{"formula": "Sr₃PuRe₂N₈", "sg": "P-3m1", "xc": "r²SCAN", "electron density-of-states effective mass [m_0]": 6.9, "electron effective density of states (Nc) at 300 K [cm⁻³]": 4.5e+20, "separation between the lowest conduction band and the next one of the same spin [eV]": 0.33, "effective mass (holes) [m_0]": 3.0, "hole DOS effective mass [m_0]": 3.5, "valence-band effective DOS at 300 K [cm⁻³]": 1.6e+20}
{"formula": "C₁₂H₁₄Cl₂N₂", "sg": "Pnnm", "xc": "r²SCAN+rVV10", "electron density-of-states effective mass [m_0]": 6.5, "electron effective density of states (Nc) at 300 K [cm⁻³]": 4.1e+20, "splitting between the lowest and second-lowest conduction bands [eV]": 0.00, "effective mass (holes) [m_0]": 12, "hole DOS effective mass [m_0]": 17, "valence-band effective DOS at 300 K [cm⁻³]": 1.7e+21}
{"formula": "NdMo₂SbO₉", "sg": "C2/c", "xc": "r²SCAN", "electron density-of-states effective mass [m_0]": 3.6, "electron effective density of states (Nc) at 300 K [cm⁻³]": 1.7e+20, "splitting between the lowest and second-lowest conduction bands [eV]": 0.00, "effective mass (holes) [m_0]": 12, "hole DOS effective mass [m_0]": 7.2, "valence-band effective DOS at 300 K [cm⁻³]": 4.9e+20}
{"formula": "Cs3NbPoS3", "sg": "R3m", "xc": "r²SCAN+rVV10", "electron density-of-states effective mass [m_0]": 2.3, "electron effective density of states (Nc) at 300 K [cm⁻³]": 8.8e+19, "splitting between the lowest and second-lowest conduction bands [eV]": 0.00, "effective mass (holes) [m_0]": 9.6, "hole DOS effective mass [m_0]": 10, "valence-band effective DOS at 300 K [cm⁻³]": 8.3e+20}
{"formula": "NaCa₂ScTe₄", "sg": "P2/m", "xc": "r²SCAN+rVV10", "electron density-of-states effective mass [m_0]": 0.95, "electron effective density of states (Nc) at 300 K [cm⁻³]": 2.3e+19, "splitting between the lowest and second-lowest conduction bands [eV]": 0.89, "effective mass (holes) [m_0]": 0.50, "hole DOS effective mass [m_0]": 0.58, "valence-band effective DOS at 300 K [cm⁻³]": 1.1e+19}
{"formula": "C₂H₅O₃Re", "sg": "P2₁/c", "xc": "r²SCAN+rVV10", "electron density-of-states effective mass [m_0]": 14, "electron effective density of states (Nc) at 300 K [cm⁻³]": 1.3e+21, "splitting between the lowest and second-lowest conduction bands [eV]": 0.00, "effective mass (holes) [m_0]": 12, "hole DOS effective mass [m_0]": 11, "valence-band effective DOS at 300 K [cm⁻³]": 8.8e+20}
{"formula": "Na₂PuGeSe₄", "sg": "P2/m", "xc": "r²SCAN+rVV10", "electron density-of-states effective mass [m_0]": 13, "electron effective density of states (Nc) at 300 K [cm⁻³]": 1.2e+21, "separation between the lowest conduction band and the next one of the same spin [eV]": 0.00, "effective mass (holes) [m_0]": 0.90, "hole DOS effective mass [m_0]": 1.5, "valence-band effective DOS at 300 K [cm⁻³]": 4.4e+19}
{"formula": "SrAgSF", "sg": "P4/nmm", "xc": "r²SCAN", "electron density-of-states effective mass [m_0]": 0.40, "electron effective density of states (Nc) at 300 K [cm⁻³]": 6.2e+18, "splitting between the lowest and second-lowest conduction bands [eV]": 2.26, "effective mass (holes) [m_0]": 1.2, "hole DOS effective mass [m_0]": 3.9, "valence-band effective DOS at 300 K [cm⁻³]": 1.9e+20}